Compound	Symmetry	Method	V/N [A^3/atom]
Ag4SeSO8	F222	r2SCAN	14.2